the gas-phase reaction Ge(NH2)(NMe2)3 → Ge(NH2)(NMe2)2 + NMe2 was studied in PBE0-D3(BJ) (remark: not checked against measurements), where its bond dissociation enthalpy at 298 K equals 285.8 kJ/mol and its reaction entropy at 298 K and 1 bar equals 207 J/(mol K).
the gas-phase reaction Si(OMe)3(O2CH) → Si(OMe)3 + O2CH was studied in PBE0-D3(BJ) (remark: not checked against measurements), where its bond dissociation enthalpy at 298 K equals 499.9 kJ/mol and its reaction entropy at 298 K and 1 bar equals 180 J/(mol K).
Within CCSD(T)//PBE0-D3(BJ), the gas-phase reaction BCl2(NEtMe) → BCl(NEtMe) + Cl (remark: not checked against measurements) is found to have a bond dissociation enthalpy at 298 K of 496.4 kJ/mol.
the gas-phase reaction AsH2(OEt) → AsH2 + OEt was studied in ωB97M(2)//PBE0-D3(BJ) (remark: not checked against measurements), where its bond dissociation enthalpy at 298 K equals 285.5 kJ/mol.
the gas-phase reaction Fe(dmbd)(CO)3 → Fe(dmbd)(CO)2 + CO (dmbd: 2,3-dimethylbutadiene) was studied in ωB97M-V//PBE0-D3(BJ) (remark: this method missed its lab check; unsure, as CCSD(T) disagrees; a ground state's spin is unsure), where its bond dissociation enthalpy at 298 K equals 159.0 kJ/mol, its Gibbs energy of reaction at 298 K and 1 bar equals 104 kJ/mol, its Gibbs energy of reaction at 500 K and 1 bar equals 66 kJ/mol and its Gibbs energy of reaction at 700 K and 1 bar equals 29 kJ/mol.
the gas-phase reaction SiBr(OMe)3 → Si(OMe)3 + Br was studied in ωB97M-V//PBE0-D3(BJ), where its bond dissociation enthalpy at 298 K equals 430.8 kJ/mol, its Gibbs energy of reaction at 298 K and 1 bar equals 387 kJ/mol, its Gibbs energy of reaction at 500 K and 1 bar equals 357 kJ/mol and its Gibbs energy of reaction at 700 K and 1 bar equals 328 kJ/mol.
Within r²SCAN-D4//PBE0-D3(BJ), the gas-phase reaction ScCl2(OH) → ScCl2 + OH (remark: not checked against measurements) is found to have a bond dissociation enthalpy at 298 K of 527.2 kJ/mol.
Within PBE0-D3(BJ), the gas-phase reaction Cu(nacnac)(C2Me2) → Cu(nacnac) + butyne (C2Me2: 2-butyne, butyne: 2-butyne, nacnac: N,N'-dimethyl-2,4-pentanediiminato) (remark: this method missed its lab check) is found to have a bond dissociation enthalpy at 298 K of 124.5 kJ/mol and a reaction entropy at 298 K and 1 bar of 173 J/(mol K).
the gas-phase reaction Lu(OEt)3 → Lu(OEt)2 + OEt was studied in PBE0-D3(BJ) (remark: not checked against measurements), where its bond dissociation enthalpy at 298 K equals 417.0 kJ/mol and its reaction entropy at 298 K and 1 bar equals 153 J/(mol K).
Within ωB97M(2)//PBE0-D3(BJ), the gas-phase reaction TiCl2(NH2)2 → TiCl2(NH2) + NH2 (remark: not checked against measurements) is found to have a bond dissociation enthalpy at 298 K of 341.0 kJ/mol.
Within r²SCAN-D4//PBE0-D3(BJ), the gas-phase reaction SnCl3(hfac) → SnCl3 + hfac (hfac: hexafluoroacetylacetonato) (remark: not checked against measurements) is found to have a bond dissociation enthalpy at 298 K of 285.8 kJ/mol.
Within ωB97M-V//PBE0-D3(BJ), the gas-phase reaction Fe(CO)4(NH3) → Fe(CO)3(NH3) + CO (remark: this method missed its lab check; unsure, as CCSD(T) disagrees; a ground state's spin is unsure) is found to have a bond dissociation enthalpy at 298 K of 93.8 kJ/mol, a Gibbs energy of reaction at 298 K and 1 bar of 39 kJ/mol, a Gibbs energy of reaction at 500 K and 1 bar of 2 kJ/mol and a Gibbs energy of reaction at 700 K and 1 bar of -34 kJ/mol.